compound; system; theory; remark; C_Q (e²qQ/h) of ¹⁷O [MHz]
amorphous InGaZnO4; "O atom (bonded to 2 In and 1 Ga; 3.13 Å from the defect) at interstitial H (charge -1; as H on metal; nearest metals Zn at 1.6 Å, Ga at 1.9 Å, Zn at 2.7 Å, Zn at 3.0 Å and Zn at 3.6 Å)"; HSE06 on r2SCAN geometries; "such values missed their lab check; a learned potential made the glass; usually not the lowest form at this charge; the sign means little, as η is near 1"; 4.27